crystal & space group & method & remark & density of states within about 0.2 eV of the Fermi energy [states/eV per atom] \\
\hline
Hf₂Ti₂MoIr₃ & I4̄m2 & DFT (PBEsol) & doubtful: the average over energy may be far from the value at the Fermi level itself, and can even change the other way & 0.492 \\